aminated monoclinic HfO2(001) with 3.8 × 10¹⁴ cm⁻² bridging NH2 and 3.8 × 10¹⁴ cm⁻² bridging OH, MoO2Cl2 adsorbed, 1.06 nm² periodic slab model
functional: ωB97M-V//r2SCAN+rVV10
remark: not checked against measurements; the slab has a lower form
molecular adsorption energy, E(surface + molecule) − E(surface) − E(molecule): -2.01 eV

bare TiN(100), MoO2Cl2 adsorbed on a full inhibitor layer of iodoethane (bound by EtI → C2H5* + I*; 1.7 per nm²), less one molecule per cell,, 1.78 nm² cell
functional: rev-vdW-DF2//r2SCAN+rVV10
remark: not checked against measurements; its electronic state is in doubt; the inhibitors move aside, over an unknown barrier
molecular adsorption energy, E(surface + molecule) − E(surface) − E(molecule): -3.87 eV